CsAgSe in #129
functional: r2SCAN+rVV10, harmonic
root-mean-square displacement of Ag along one axis at 298 K by r2SCAN: 0.191 Å

Ag3VSe4 in #215, element: Ag
functional: r2SCAN+rVV10, harmonic
root-mean-square displacement of Ag along one axis at 298 K by r2SCAN: 0.200 Å